Simulation summary

crystal & symmetry & system & method & result \\
\hline
orthorhombic MnFe$_2$NiB$_2$ & Fmm2 & - & LDA & density of states N(E) averaged over approximately E$_F$ ± 0.2 eV 0.586 states/eV per atom; spin polarization near the Fermi level 7.82 %; largest local spin magnetic moment μ$_{spin}$ 2.288 Bohr magnetons \\
triclinic AlInSiGeO$_7$ & P1 & fixed ScInSiGeO$_7$ cell & B3LYP & theoretical bandgap energy 4.13 eV \\